{"formula": "elemental silicon", "case": "N–O defect pair (N(Si)–O(i)), charge 0, C1 symmetry, local vibrational mode: the 2nd highest of 4", "xc": "PBEsol at r2SCAN's lattice", "harmonic wavenumber (64-site cell, one k-point) [cm-1]": 734}